First-principles data

Formula	System	Functional	Remark	Result
near-interfacial V_O defect containing 2 added H atoms, a-Al2O3 on a-In3GaZn2O8	0.4 Å into the amorphous Al2O3 from interface 1	r²SCAN	one site in one model; one charge is only metastable; the passivant doesn't stay bonded at the defect; the same calculation in HSE06 missed its lab check	E(+4/+3) − E_V, with E_V of amorphous In3GaZn2O8 3.67 eV; E(+4/+2) − E_V, with E_V of amorphous In3GaZn2O8 1.73 eV; E(+3/+2) − E_V, with E_V of amorphous In3GaZn2O8 -0.20 eV
a-HfO2/a-In3GaZn2O8 interface with a nearby oxygen vacancy	2.9 Å into the amorphous In3GaZn2O8 from interface 1	TASK	one site in one model; one charge is only metastable; the glass itself may hold the carrier; includes a wider rearrangement of the stack; a lower structure may be missing; the same calculation in HSE06 missed its lab check	E(+2/+1) − E_V, with E_V of amorphous In3GaZn2O8 2.46 eV